{"formula": "CsAgB2Cl8", "sg": "P-3", "xc": "r2SCAN+rVV10", "energy separation between the two highest valence bands [eV]": 0.01}
{"formula": "orthorhombic-I hafnia", "xc": "r2SCAN meta-GGA", "energy separation between the two highest valence bands [eV]": 0.00}
{"formula": "AlCsPo2", "sg": "C2/c", "xc": "r2SCAN+rVV10", "energy separation between the two highest valence bands [eV]": 0.17}
{"formula": "Mg2InNbN4", "sg": "Pmn21", "xc": "r2SCAN meta-GGA", "energy separation between the two highest valence bands [eV]": 0.00}
{"formula": "SnTl2S3", "sg": "C2/m", "xc": "r2SCAN+rVV10", "energy separation between the two highest valence bands [eV]": 0.51}
{"formula": "SnCs2I4Br2", "sg": "C2/m", "xc": "r2SCAN+rVV10", "energy separation between the two highest valence bands [eV]": 0.30}
{"formula": "NbNaK2O4", "sg": "I-4", "xc": "r2SCAN meta-GGA", "energy separation between the two highest valence bands [eV]": 0.00}
{"formula": "Bi2Ni4Zr2HfSb2", "sg": "I-42m", "xc": "r2SCAN meta-GGA", "energy separation between the two highest valence bands [eV]": 0.27}
{"formula": "RhLaSe3", "sg": "Pnma", "xc": "r2SCAN meta-GGA", "energy separation between the two highest valence bands [eV]": 0.16}
{"formula": "Sc3NTe3", "sg": "P2_1/c", "xc": "r2SCAN meta-GGA", "energy separation between the two highest valence bands [eV]": 0.17}
{"formula": "NH4ZnBr3", "sg": "P1", "xc": "r2SCAN+rVV10", "energy separation between the two highest valence bands [eV]": 0.05}
{"formula": "C12H9N3O2S", "sg": "P-1", "xc": "r2SCAN+rVV10", "energy separation between the two highest valence bands [eV]": 0.17}